r2SCAN gives TiNiGa in No. 194 an average Bader volume of Ti of 10.4 Å³, an average Bader volume of Ni of 14.9 Å³ and an average Bader volume of Ga of 15.4 Å³.

r2SCAN+rVV10 gives LaYSe₂ in No. 160 an average Bader volume of La of 25.9 Å³, an average Bader volume of Y of 15.9 Å³ and an average Bader volume of Se of 31.4 Å³.

r2SCAN gives Mn₅Si in No. 65 an average Bader volume of Mn of 12.6 Å³ and an average Bader volume of Si of 16.4 Å³.

r2SCAN+U predicts that LiNiO₂ in No. 12 has an average Bader volume of Li of 2.9 Å³, an average Bader volume of Ni of 7.4 Å³ and an average Bader volume of O of 11.6 Å³.

r2SCAN+rVV10 gives TlBi₂CuS₄ in No. 63 an average Bader volume of Tl of 29.2 Å³, an average Bader volume of Bi of 21.6 Å³, an average Bader volume of Cu of 13.4 Å³ and an average Bader volume of S of 26.7 Å³.

r2SCAN gives La4RuAl in C2/c an average Bader volume of La of 29.3 Å³, an average Bader volume of Ru of 26.3 Å³ and an average Bader volume of Al of 38.2 Å³.

r2SCAN gives Nd₃S₄ in No. 220 an average Bader volume of Nd of 18.8 Å³ and an average Bader volume of S of 25.5 Å³.

r2SCAN+rVV10 predicts that La6C2N in C2/m has an average Bader volume of La of 32.1 Å³, an average Bader volume of C of 17.8 Å³ and an average Bader volume of N of 14.7 Å³.

r2SCAN predicts that BaRhAs₂ in No. 42 has an average Bader volume of Ba of 27.0 Å³, an average Bader volume of Rh of 18.4 Å³ and an average Bader volume of As of 25.9 Å³.

r2SCAN+rVV10 predicts that K2PaNp2S6 in C2/m has an average Bader volume of K of 22.0 Å³, an average Bader volume of Pa of 20.4 Å³, an average Bader volume of Np of 21.2 Å³ and an average Bader volume of S of 34.2 Å³.

r2SCAN+rVV10 gives La7BiS5 in Cmcm an average Bader volume of La of 25.1 Å³, an average Bader volume of Bi of 45.2 Å³ and an average Bader volume of S of 28.0 Å³.

r2SCAN gives Ti₆Mn₅Au in No. 71 an average Bader volume of Ti of 11.2 Å³, an average Bader volume of Mn of 17.6 Å³ and an average Bader volume of Au of 25.0 Å³.

r2SCAN predicts that Rh3PtZn4 in P4/mmm has an average Bader volume of Rh of 16.1 Å³, an average Bader volume of Pt of 18.2 Å³ and an average Bader volume of Zn of 10.3 Å³.

r2SCAN+U+rVV10 gives (NH₄)₂Cu₃(PO₃F)₄ in No. 14 an average Bader volume of N of 15.2 Å³, an average Bader volume of H of 2.4 Å³, an average Bader volume of Cu of 10.2 Å³, an average Bader volume of P of 2.8 Å³, an average Bader volume of O of 14.7 Å³ and an average Bader volume of F of 15.3 Å³.

r2SCAN predicts that Mn₃Fe in No. 123 has an average Bader volume of Mn of 12.8 Å³ and an average Bader volume of Fe of 13.8 Å³.

r2SCAN predicts that SrBe₂H₆ in No. 12 has an average Bader volume of Sr of 18.8 Å³, an average Bader volume of Be of 2.0 Å³ and an average Bader volume of H of 10.5 Å³.

r2SCAN predicts that Hf3Co2Si3 in Cmcm has an average Bader volume of Hf of 14.1 Å³, an average Bader volume of Co of 13.7 Å³ and an average Bader volume of Si of 16.7 Å³.

r2SCAN gives Y₈As₃PSe₄ in No. 166 an average Bader volume of Y of 15.8 Å³, an average Bader volume of As of 32.8 Å³, an average Bader volume of P of 31.2 Å³ and an average Bader volume of Se of 32.6 Å³.

r2SCAN predicts that TiO₂(B) in No. 12 has an average Bader volume of Ti of 7.1 Å³ and an average Bader volume of O of 14.1 Å³.

r2SCAN gives CaZnF₄ in No. 141 an average Bader volume of Ca of 11.4 Å³, an average Bader volume of Zn of 11.9 Å³ and an average Bader volume of F of 16.1 Å³.

r2SCAN predicts that LuCo₄B₄ in No. 137 has an average Bader volume of Lu of 12.0 Å³, an average Bader volume of Co of 10.1 Å³ and an average Bader volume of B of 8.0 Å³.

r2SCAN predicts that BaSr₂Al₅ in No. 194 has an average Bader volume of Ba of 30.9 Å³, an average Bader volume of Sr of 20.9 Å³ and an average Bader volume of Al of 29.1 Å³.

r2SCAN gives TmZnAl in P63/mmc an average Bader volume of Tm of 16.8 Å³, an average Bader volume of Zn of 24.2 Å³ and an average Bader volume of Al of 18.1 Å³.

r2SCAN gives Nb₂VB₆ in No. 191 an average Bader volume of Nb of 11.2 Å³, an average Bader volume of V of 8.7 Å³ and an average Bader volume of B of 8.1 Å³.